Simulation summary

Within r2SCAN meta-GGA, a Si dangling bond (backed by three O) with added H near the interface of SiO2 on Si(110) (within non-crystalline SiO2, 4.3 Å from interface no. 2) (remark: one site in one model; this method missed its lab check) is found to have a r(Si-H) at charge 0 of 1.462 Å, a harmonic-approximation Si-H stretch wavenumber ν̃ at q = 0 of 2335 cm-1, a fundamental Si-H stretch frequency (anharmonic), charge state 0 of 2272 cm-1, a harmonic Si–²H stretching frequency, charge state 0 of 1680 cm-1 and an anharmonic Si-D stretch wavenumber at charge state 0 of 1647 cm-1.
the H-decorated N vacancy close to the interface of Si3N4 on Si(001) (0.1 Å from interface 1 on the Si side) was studied in r2SCAN meta-GGA (remark: one site in one model; this method missed its lab check), where its r(Si-H) at charge 0 equals 1.499 Å, its harmonic-approximation Si-H stretch wavenumber ν̃ at q = 0 equals 2088 cm-1, its fundamental Si-H stretch frequency (anharmonic), charge state 0 equals 2009 cm-1, its harmonic Si–²H stretching frequency, charge state 0 equals 1503 cm-1 and its anharmonic Si-D stretch wavenumber at charge state 0 equals 1461 cm-1.
Within r2SCAN meta-GGA, a Si dangling bond (backed by two C and one N) with added H near the interface of nitrided SiO2 on 4H-SiC(11-20) (distance 0.7 Å from interface 2 into 4H-SiC) (remark: one site in one model; this method missed its lab check) is found to have a r(Si-H) at charge 0 of 1.474 Å, a harmonic-approximation Si-H stretch wavenumber ν̃ at q = 0 of 2272 cm-1, a fundamental Si-H stretch frequency (anharmonic), charge state 0 of 2209 cm-1, a harmonic Si–²H stretching frequency, charge state 0 of 1635 cm-1 and an anharmonic Si-D stretch wavenumber at charge state 0 of 1602 cm-1.
Within r2SCAN meta-GGA, a Si dangling bond (backed by two Ge and one O) with added H near the interface of HfO2/SiO2 on Si0.75Ge0.25(001) strained to Si (0.4 Å into the Si0.75Ge0.25 from interface 4, lower (001) face of Si0.75Ge0.25 against SiO2) (remark: one site in one model; this method missed its lab check) is found to have a r(Si-H) at charge 0 of 1.487 Å, a harmonic-approximation Si-H stretch wavenumber ν̃ at q = 0 of 2184 cm-1, a fundamental Si-H stretch frequency (anharmonic), charge state 0 of 2113 cm-1, a harmonic Si–²H stretching frequency, charge state 0 of 1571 cm-1 and an anharmonic Si-D stretch wavenumber at charge state 0 of 1534 cm-1.